DFT results

With r²SCAN+rVV10, we obtain for YNH15B3 [Cmc21] an exfoliation energy of 30.4 meV/Å², an exfoliation energy of 45 meV/atom, an exfoliation energy without relaxing the layer of 39.0 meV/Å² and a layer step in vacuum level of 4.12 eV.

Calculations on FeSe [P4/nmm] with r²SCAN+rVV10 yield an exfoliation energy of 20.0 meV/Å², an exfoliation energy of 76 meV/atom, a layer ionisation energy of 4.93 eV, a layer electron affinity of 4.25 eV and a layer thickness between outermost nuclei of 2.88 Å.

Calculations on CaSb2F12 [C2] with r²SCAN+rVV10 yield an exfoliation energy of 13.7 meV/Å², an exfoliation energy of 20 meV/atom and a layer ionisation energy of 11.21 eV.

Calculations on Zr3HfSe8 [R-3m] with r²SCAN+rVV10 yield an exfoliation energy of 16.6 meV/Å², an exfoliation energy of 68 meV/atom, an exfoliation energy from a better stacking of 18.9 meV/Å² and a layer ionisation energy of 5.96 eV.

With r²SCAN+rVV10, we obtain for Rh3NiSe8 [C2/m] an exfoliation energy of 44.3 meV/Å², an exfoliation energy of 168 meV/atom, an exfoliation energy from a better stacking of 44.7 meV/Å², a layer states at Fermi level of 0.73 per eV per atom and a layer work function of 5.69 eV.

With r²SCAN+rVV10, we obtain for InBrF [C2/m] an exfoliation energy of 9.1 meV/Å², an exfoliation energy of 30 meV/atom, a layer ionisation energy of 7.18 eV and a layer electron affinity of 4.16 eV.

With r²SCAN+rVV10, we obtain for CuAl2Se4O12 [P21/c] an exfoliation energy of 19.7 meV/Å², an exfoliation energy of 34 meV/atom, a layer ionisation energy of 6.22 eV and a layer electron affinity of 4.26 eV.

Calculations on Pt2RhS6 [C2/m] with r²SCAN+rVV10 yield an exfoliation energy of 29.1 meV/Å², an exfoliation energy of 104 meV/atom, an exfoliation energy from a better stacking of 39.8 meV/Å² and a layer states at Fermi level of 0.60 per eV per atom.

With r²SCAN+rVV10, we obtain for GaTeI [Pmn21] an exfoliation energy of 15.3 meV/Å², an exfoliation energy of 63 meV/atom and a layer ionisation energy of 6.04 eV.

With r²SCAN+rVV10, we obtain for YbCdO2H2Br2 [P3m1] an exfoliation energy of 36.7 meV/Å², an exfoliation energy of 59 meV/atom, a layer states at Fermi level of 0.69 per eV per atom, a layer step in vacuum level of 2.36 eV and a layer net moment of 0.33 μB per formula unit.

Calculations on AuRhSr6 [C2/m] with r²SCAN+rVV10 yield an exfoliation energy of 41.9 meV/Å², an exfoliation energy of 279 meV/atom, a layer states at Fermi level of 0.51 per eV per atom, a layer work function of 2.35 eV and a layer thickness between outermost nuclei of 3.95 Å.

With r²SCAN+rVV10, we obtain for SnAu2F8 [P-1] an exfoliation energy of 21.6 meV/Å², an exfoliation energy of 72 meV/atom and a layer ionisation energy of 9.26 eV.